{"compound": "Zr2MnIr4Si3", "space_group": "No. 115", "method": "r²SCAN", "ρ × λ (worst axis) [×10⁻¹⁶ Ω m²]": 32.2}
{"compound": "KAu(IO3)4", "space_group": "C2", "method": "HSE06", "computed bandgap [eV]": 3.7}
{"compound": "Na2AgAsS4", "space_group": "I-4", "method": "r²SCAN+rVV10", "electron mass m* in the basal (ab) plane [m_0]": 1.2, "electron effective mass along c [m_0]": 0.95}
{"compound": "LiCuMnO4", "space_group": "Imma", "method": "r²SCAN+U", "Cu local moment [μ_B]": -1.00, "Mn local moment [μ_B]": 2.65}
{"compound": "NiPdCu4", "space_group": "P4/mmm", "method": "r²SCAN", "E_form [eV/atom]": 0.0}
{"compound": "Mn5CrO12", "space_group": "No. 12", "method": "r²SCAN+U+rVV10", "electron band mass [m_0]": 4.20}
{"compound": "Ba2CuZn3Sn4", "space_group": "No. 115", "method": "r²SCAN", "Vzz(Ba) [×10²¹ V/m²]": 2.99, "Ba-site field-gradient asymmetry parameter": 0.80, "absolute value of eQV_zz/h at the barium nucleus [MHz]": 17.1, "highest Ba NQR frequency [MHz]": 9.40, "Vzz(Cu) [×10²¹ V/m²]": -1.39, "Cu-site field-gradient asymmetry parameter": 0.00}
{"compound": "YMgZnGa", "space_group": "No. 216", "method": "r²SCAN", "Drude plasma frequency [eV]": 4.35, "√⟨v_F²⟩ [×10⁵ m/s]": 7.93, "product of electrical resistivity ρ and carrier mean free path λ [×10⁻¹⁶ Ω m²]": 21.4}